Calculated properties

## TaOS (Cmmm, orthorhombic)
DFT (LDA) results
mean density of states in a window of roughly ±0.2 eV centred on EF: 0.524 states/eV per atom